Computed values

crystal & system & method & ²⁷Al nuclear quadrupole coupling constant (NQCC) [MHz] & local spin population from Voronoi analysis [electrons] \\
\hline
2H-AlN & Si-for-Al substitution neighboring an Al vacancy defect (Si(Al)–Vac(Al)), charge -1, spin 1/2, about C1 symmetry, nucleus: Al with 4 N at 1.89 to 1.90 Å, 4.62 Å from the atom with the most spin & r2SCAN on HSE06 geometries & 1.69 & 0.004 \\
α-Al2O3 & Pb-for-Al substitution (Pb(Al)), charge 0, spin 1/2, about C3 symmetry, nucleus: Al with 6 O at 1.88 to 1.96 Å, 2.96 Å from the atom with the most spin & DD-PBE0 on HSE06 geometries & 2.10 & -0.001 \\